perovskite SrTiO3, (111) film at -1% biaxial strain, space group P1, pseudocubic axes a ≤ b ≤ c, single domain at 0 K and fixed strain by PBEsol (remark: the same calculation in r2SCAN+rVV10 missed its lab check; a very soft mode makes the permittivity uncertain normal to the film; functionals disagree over twofold along one direction; functionals disagree on whether it's polar; the soft mode is very sensitive to the pseudopotentials; the cell is polar, so this may be a frozen ferroelectric's response; its symmetry isn't settled; omits the quantum motion that keeps real SrTiO3 non-polar) -> orientationally averaged static dielectric constant 660, static k value in the film thickness direction 720, total (electronic + ionic) dielectric constant along a 465, b-axis static dielectric constant 510, static dielectric tensor component ε_cc 1010
polar orthorhombic (Pca21) HfO2, (111) film at +3% biaxial strain by LDA (remark: not checked against measurements) -> ε_r^S (static, mean) 24.9, static dielectric constant normal to the film at fixed strain 22.7, orientationally averaged ε_∞ 5.14, ε_11^S (static, a = long axis) 20.9, ε_b at fixed strain (static) 27.8, static dielectric constant along the polar c axis at fixed strain 26.1